Computed values

| formula | symmetry | system | theory | defect's formation energy in mid-gap, under the growth that favours it [eV] | defect's formation energy in mid-gap on its cheapest site, under the growth that favours it [eV] |
|---|---|---|---|---|---|
| orthorhombic Tm2BaO4 | Cmcm | thulium-site iron | the study of a defect (r²SCAN, against HSE06's band edges) | 1.02 | 1.02 |